Computed values

When an N atom (in C2H6NSb; bonded to 2 C and Sb) of the adsorbed product of the step O-H* + O-Sb(NMe2)2* → (O)2Sb(NMe2)* + HNMe2 (earlier: Sb(NMe2)3 binds at O-H and loses NMe2 as HNMe2) on amorphous SiO₂ with a surface OH density of 4.1 nm⁻² (coverage 0.69 per nm²) is calculated with r2SCAN ΔSCF on r2SCAN+rVV10 geometries (remark: not checked against measurements; one small patch, and a learned potential made the glass; the surface is metastable, as it has a lower form; the product may have lower forms; less sure, as electrons probably drifted into a level that the hole pulls down), the core-level N 1s binding-energy shift (relative to N bonded to 2 C and Sb in gaseous Sb(NMe2)3) is 0.55 eV and the final-state (screening) part of the N 1s shift (relative to N bonded to 2 C and Sb in gaseous Sb(NMe2)3) is -0.44 eV.
We ran r2SCAN meta-GGA on the Ti_Hf-F_O complex in baddeleyite-type hafnium oxide (on the O site with 3 Hf neighbours at a mean 2.08 Å, net spin 1 μB at charge 0 and 2 μB at charge -1) and found that its mass-weighted displacement ΔQ between the charge states (0/-1) is 1.41 amu^½ Å and its largest displacement of an atom between the charge states (0/-1) is 0.11 Å.